Simulation summary

Task: estimate the optB88-vdW//r²SCAN+rVV10 result for the reaction Mo(cht)(CO)3 → Mo(cht)(CO)2* + CO (Mo(cht)(CO)3 = tricarbonyl(cycloheptatriene)molybdenum) at a full inhibitor layer of trimethoxy(propyl)silane (bound by Si(nPr)(OMe)3 + H* → SiC5H13O2* + CH4O; 2.8 per nm²), less one molecule per cell, on OH-terminated amorphous SiO2 (4.1 OH nm⁻²) (1.45 nm² cell) (remark: not checked against measurements; from a constrained structure, not a true saddle; one patch of a glass that a learned potential made; the slab has a lower form).
Answer: ΔE‡ relative to the separated reactants 0.27 eV, activation barrier from the adsorbed state 1.50 eV and increase in TS energy caused by the inhibitor, relative to the uninhibited surface, each at its best site -0.15 eV